Computed values

At the r2SCAN with a full core hole level, an O atom (of a hydroxyl; neighbours Ga at 1.88 Å (which has 4 O), Ga at 1.89 Å (5 O); H at 1.043 Å; 1.04 Å from the defect) at interstitial H (charge +1; as a hydroxyl; nearest metals Ga at 2.3 Å, Ga at 2.6 Å, Ga at 2.8 Å, Ga at 2.8 Å and Ga at 2.8 Å) in amorphous In-Ga oxide (In:Ga = 1:5) (remark: such values missed their lab check; a learned potential made the glass) shows an O K-edge absorption onset shift relative to the same atom without the defect of 1.98 eV and a shift of the intensity-weighted mean energy of the O K-edge absorption vs. the same atom with the defect absent of 1.17 eV.
According to r2SCAN with half a core hole, an O atom (of a hydroxyl; neighbours Zn at 2.07 Å (which has 4 O), In at 2.27 Å (6 O), In at 2.37 Å (6 O); H at 0.970 Å; 0.97 Å from the defect) at interstitial H (charge +1; as a hydroxyl; nearest metals Zn at 2.4 Å, In at 2.7 Å, In at 2.7 Å, In at 2.8 Å and Zn at 2.9 Å) in amorphous InGaZnO_x (In/Ga/Zn molar ratio 2/1/2) (remark: such values missed their lab check; a learned potential made the glass) has an O K-edge absorption onset shift relative to the same atom without the defect of 2.09 eV and a shift of the intensity-weighted mean energy of the O K-edge absorption vs. the same atom with the defect absent of 1.35 eV.
At the LAK with a full core hole on r2SCAN geometries level, an O atom (neighbours Ga at 1.88 Å (which has 5 O), In at 2.03 Å (4 O), In at 2.28 Å (6 O), In at 2.31 Å (6 O); 3.87 Å from the defect) at an O vacancy (charge +2; the missing O was bonded to 2 In and 1 Ga; nearest metals Ga at 2.0 Å, In at 2.0 Å, In at 2.5 Å, In at 3.4 Å and In at 3.4 Å) in amorphous indium gallium oxide with an atomic In:Ga ratio of 2:1 (remark: such values missed their lab check; a learned potential made the glass) shows an O K-edge absorption onset shift relative to the same atom without the defect of -0.52 eV and a shift of the intensity-weighted mean energy of the O K-edge absorption vs. the same atom with the defect absent of -0.14 eV.
At the r2SCAN with half a core hole level, an O atom (neighbours Zn at 2.01 Å (which has 4 O), Zn at 2.03 Å (5 O), In at 2.05 Å (4 O), In at 2.25 Å (4 O); 2.44 Å from the defect) at an O vacancy (charge 0; the missing O was bonded to 4 In; nearest metals In at 1.7 Å, In at 1.8 Å, In at 2.5 Å, Zn at 2.9 Å and In at 2.9 Å) in amorphous In-Zn oxide (In:Zn = 1:2) (remark: such values missed their lab check; a learned potential made the glass; includes a lasting rearrangement of the glass) shows an O K-edge absorption onset shift relative to the same atom without the defect of -0.37 eV and a shift of the intensity-weighted mean energy of the O K-edge absorption vs. the same atom with the defect absent of -0.27 eV.
At the LAK with a full core hole on r2SCAN geometries level, an O atom (neighbours Zn at 1.88 Å (which has 4 O), Zn at 1.91 Å (4 O), Zn at 1.93 Å (4 O); 2.98 Å from the defect) at an O vacancy (charge 0; the missing O was bonded to 2 In, 1 Ga and 1 Zn; nearest metals In at 2.3 Å, In at 2.4 Å, Zn at 2.5 Å, Ga at 3.0 Å and Zn at 3.2 Å) in amorphous In-Ga-Zn oxide (In:Ga:Zn = 2:1:3) (remark: such values missed their lab check; a learned potential made the glass) shows an O K-edge absorption onset shift relative to the same atom without the defect of -0.39 eV and a shift of the intensity-weighted mean energy of the O K-edge absorption vs. the same atom with the defect absent of -0.09 eV.
According to r2SCAN with a full core hole, an O atom (neighbours Zn at 1.91 Å (which has 3 O), Ga at 1.93 Å (4 O), Zn at 2.12 Å (4 O), In at 2.26 Å (5 O); 2.48 Å from the defect) at an O vacancy (charge +2; the missing O was bonded to 2 In and 1 Zn; nearest metals In at 2.2 Å, In at 2.4 Å, Zn at 2.6 Å, Zn at 3.7 Å and Zn at 3.7 Å) in low-density a-InGaZnO4 (ρ = 5.53 g/cm³) (remark: such values missed their lab check; a learned potential made the glass) has an O K-edge absorption onset shift relative to the same atom without the defect of -0.28 eV and a shift of the intensity-weighted mean energy of the O K-edge absorption vs. the same atom with the defect absent of -0.31 eV.
According to r2SCAN with half a core hole, an O atom (of a hydroxyl; neighbours Ga at 1.86 Å (which has 5 O), Ga at 1.94 Å (5 O); H at 0.997 Å; 1.0 Å from the defect) at interstitial H (charge +1; as a hydroxyl; nearest metals Ga at 2.3 Å, Ga at 2.3 Å, Ga at 2.5 Å, Ga at 3.3 Å and Ga at 3.3 Å) in amorphous gallium zinc oxide with an atomic Ga:Zn ratio of 5:1 (remark: such values missed their lab check; a learned potential made the glass) has an O K-edge absorption onset shift relative to the same atom without the defect of 1.57 eV and a shift of the intensity-weighted mean energy of the O K-edge absorption vs. the same atom with the defect absent of 1.50 eV.
According to r2SCAN with a full core hole, a hydroxyl's O at interstitial H (charge +1) in amorphous indium zinc oxide with an atomic In:Zn ratio of 1:5 (remark: such values missed their lab check; a learned potential made the glass; some sites include a lasting rearrangement of the glass) has an O K-edge onset shift relative to the same atom without the defect, averaged over 27 sites of 1.59 eV, a shift of the O K-edge absorption threshold with respect to the same atom in the absence of the defect, minimum across 27 sites of 0.64 eV, an O K-edge XANES onset shift vs. the same atom without the defect (max of 27 sites) of 2.21 eV, a 1σ spread in the O K-edge onset shift across 27 sites of 0.36 eV, an O K-edge XANES onset energy shift with respect to the same atom in the defect-free host, averaged over the 6 sites where the absorber is bonded to 1 In and 2 Zn of 1.78 eV and a shift of the O K-edge absorption onset relative to the same atom without the defect, mean over the 19 sites bonded to 3 Zn of 1.54 eV.
At the r2SCAN with a full core hole level, an O atom (neighbours Zn at 1.92 Å (which has 4 O), Zn at 1.93 Å (4 O), In at 2.06 Å (5 O), Zn at 2.32 Å (4 O); 3.52 Å from the defect) at an O vacancy (charge +2; the missing O was bonded to 2 In and 1 Zn; nearest metals In at 2.4 Å, In at 2.4 Å, Zn at 2.7 Å, Zn at 3.0 Å and Zn at 3.4 Å) in amorphous indium zinc oxide with an atomic In:Zn ratio of 1:3 (remark: such values missed their lab check; a learned potential made the glass) shows an O K-edge absorption onset shift relative to the same atom without the defect of -0.15 eV and a shift of the intensity-weighted mean energy of the O K-edge absorption vs. the same atom with the defect absent of 0.03 eV.
At the r2SCAN with a full core hole level, an O atom (neighbours Ga at 1.81 Å (which has 4 O), Zn at 1.83 Å (3 O), Zn at 1.96 Å (4 O); 2.87 Å from the defect) at an O vacancy (charge +2; the missing O was bonded to 1 In, 1 Ga and 1 Zn; nearest metals Zn at 2.4 Å, Ga at 2.8 Å, In at 2.9 Å, Ga at 3.1 Å and Ga at 3.2 Å) in amorphous InGaZnO_x (In/Ga/Zn molar ratio 1/2/1) (remark: such values missed their lab check; a learned potential made the glass) shows an O K-edge absorption onset shift relative to the same atom without the defect of -0.13 eV and a shift of the intensity-weighted mean energy of the O K-edge absorption vs. the same atom with the defect absent of -0.15 eV.
According to LAK with a full core hole on r2SCAN geometries, an O atom (neighbours Ga at 1.82 Å (which has 4 O), Ga at 1.94 Å (4 O), Ga at 1.95 Å (4 O); 1.69 Å from the defect) at an O vacancy (charge +2; the missing O was bonded to 2 Ga and 1 Zn; nearest metals Ga at 1.9 Å, Ga at 2.1 Å, Zn at 2.5 Å, Ga at 3.4 Å and Ga at 3.5 Å) in amorphous Ga-Zn oxide (Ga:Zn = 2:1) (remark: such values missed their lab check; a learned potential made the glass) has an O K-edge absorption onset shift relative to the same atom without the defect of 0.66 eV and a shift of the intensity-weighted mean energy of the O K-edge absorption vs. the same atom with the defect absent of -0.71 eV.
According to LAK with a full core hole on r2SCAN geometries, an O atom (neighbours Zn at 1.89 Å (which has 4 O), Zn at 2.01 Å (4 O), Zn at 2.02 Å (4 O), In at 2.31 Å (5 O); 3.3 Å from the defect) at an O vacancy (charge +2; the missing O was bonded to 2 In and 2 Zn; nearest metals In at 2.1 Å, Zn at 2.4 Å, In at 2.5 Å, Zn at 2.7 Å and Zn at 2.9 Å) in amorphous In-Ga-Zn oxide (In:Ga:Zn = 5:1:3) (remark: such values missed their lab check; a learned potential made the glass; includes a lasting rearrangement of the glass) has an O K-edge absorption onset shift relative to the same atom without the defect of -0.20 eV and a shift of the intensity-weighted mean energy of the O K-edge absorption vs. the same atom with the defect absent of 0.08 eV.